{"formula": "CsCa3SiAs", "sg": "P4/nmm", "xc": "r2SCAN", "elongation of the equilibrium shape": 1, "flatness of the equilibrium shape": 3.78, "share of the equilibrium shape on its main form of face [%]": 57, "mean surface energy of the equilibrium shape [J/m²]": 0.29, "formation energy of a 5 nm particle [eV per atom]": -0.692, "sphericity of the equilibrium shape": 0.70}
{"formula": "Zn₂Fe₃RhO₈", "sg": "R3̄m", "xc": "r2SCAN+U", "formation energy [eV/atom]": -1.60}
{"formula": "Rh4Zn2SnGe", "sg": "P4/mmm", "xc": "r2SCAN+rVV10", "bulk modulus [GPa]": 207}
{"formula": "Mg₃Sc₂Al₈Te₈S₁₀", "sg": "R3̄m", "xc": "r2SCAN", "density [g/cm³]": 3.45, "energy above competing phases [meV/atom]": 30, "cohesive energy [eV/atom]": 4.06}
{"formula": "ZnTe", "sg": "Pnnm", "xc": "r2SCAN+rVV10", "net magnetic moment [μB/atom]": 0.00}
{"formula": "Ca₄GeTe₂(100) surface", "sg": "I4̄2d", "xc": "r2SCAN+rVV10", "surface energy [J/m2]": 0.68}
{"formula": "KCa2Nb3O10", "sg": "P21/m", "xc": "r2SCAN", "remark": "no self-trapped carrier was found", "electron self-trapping energy [eV]": 0.00}
{"formula": "HfTa₃PbB₄", "sg": "Immm", "xc": "r2SCAN", "mean surface energy of the equilibrium shape [J/m²]": 0.66, "share of the equilibrium shape on its main form of face [%]": 82, "flatness of the equilibrium shape": 8.1, "elongation of the equilibrium shape": 1.21, "sphericity of the equilibrium shape": 0.47}
{"formula": "ScIr₃Sn₂", "sg": "P6̄m2", "xc": "r2SCAN", "formation energy [eV/atom]": -0.39}
{"formula": "Sc₁₂AlSe₁₆", "sg": "I4̄3m", "xc": "r2SCAN", "density [g/cm³]": 4.73, "energy above competing phases [meV/atom]": 37, "cohesive energy [eV/atom]": 5.05, "states at Fermi level [per eV per atom]": 0.30}
{"formula": "KSe₂", "sg": "Fmmm", "xc": "r2SCAN+rVV10", "density [g/cm³]": 3.58, "cohesive energy [eV/atom]": 2.80, "states at Fermi level [per eV per atom]": 0.783}
{"formula": "BaLuHO2", "sg": "Imma", "xc": "r2SCAN", "calculated least direct gap [eV]": 3.63}
{"formula": "TiMoCo2Si2", "sg": "Pmn21", "xc": "r2SCAN+rVV10", "volume [Å³/atom]": 12.4}
{"formula": "MnFeGe", "sg": "P6̄2m", "xc": "r2SCAN", "magnetisation [T]": 1.54, "lead of parallel spins over the best other order [meV per magnetic atom]": 48}
{"formula": "WO(P₂O₇)", "sg": "C2/m", "xc": "r2SCAN+rVV10", "bulk modulus [GPa]": 65}
{"formula": "cinnabar HgTe", "sg": "P3₁21", "xc": "G0W0 from r2SCAN (with r2SCAN's spin-orbit coupling added)", "calculated least direct gap by G0W0 with spin-orbit coupling [eV]": 1.01, "calculated excess of the least direct gap over the band gap by G0W0 with spin-orbit coupling [eV]": 0.07}
{"formula": "SrRu2Si2", "sg": "I4/mmm", "xc": "r2SCAN", "density [g/cm³]": 6.26, "energy above competing phases [meV/atom]": 23, "cohesive energy [eV/atom]": 5.48, "states at Fermi level [per eV per atom]": 0.36}
{"formula": "Th₃Ir₄Si₄", "sg": "Immm", "xc": "r2SCAN", "formation energy [eV/atom]": -1.16}
{"formula": "ErScBi₂(101̄0) surface", "sg": "P3̄m1", "xc": "r2SCAN", "remark": "on (10−10), N next to Er and Sc, H to Bi and Sc", "barrier to splitting adsorbed NH3 in r2SCAN [eV]": 1.08, "transition-state energy for splitting NH3 in r2SCAN [eV]": -0.22}
{"formula": "pyrochlore Dy₂Ru₂O₇", "xc": "r2SCAN", "density [g/cm³]": 8.15, "energy above competing phases [meV/atom]": -18}
{"formula": "Cu₃Ge₂Nb₂O₁₂(201̄) surface", "sg": "C2/m", "xc": "r2SCAN+U", "surface energy [J/m2]": 1.11}
{"formula": "RhCuAl₂", "sg": "Fm3̄m", "xc": "r2SCAN+rVV10", "bulk modulus [GPa]": 177}
{"formula": "CaGe₃", "sg": "R3̄m", "xc": "r2SCAN+rVV10", "volume [Å³/atom]": 23.1}
{"formula": "CsSc₁₃Ti₆Se₁₀S₂₂", "sg": "P2/m", "xc": "PBEsol", "density [g/cm³]": 3.22, "energy above competing phases [meV/atom]": 43}
{"formula": "Ca₄Sb₃(310) surface", "sg": "I4̄3d", "xc": "r2SCAN", "surface energy [J/m2]": 0.62}
{"formula": "BiAlSn₆O₁₆", "sg": "C2/m", "xc": "HSE06", "calculated band gap [eV]": 1.58}
{"formula": "Pt₄Zn₁₁Al", "sg": "I4/mmm", "xc": "PBEsol", "volume [Å³/atom]": 13.8}
{"formula": "YbPtGaAl", "sg": "Pnma", "xc": "r2SCAN", "calculated band gap [eV]": 0.00}
{"formula": "CrRu₃(101̄0) surface", "sg": "P6₃/mmc", "xc": "r2SCAN", "work function [eV]": 4.55}
{"formula": "Ac₂ScN₃", "sg": "C2/c", "xc": "r2SCAN", "shear modulus [GPa]": 45, "Young's modulus [GPa]": 117}
{"formula": "MoC(105) surface", "sg": "I4₁md", "xc": "LDA", "surface energy [J/m2]": 3.85}
{"formula": "V₅GaC₂(013) surface", "sg": "Immm", "xc": "r2SCAN", "surface energy [J/m2]": 2.64}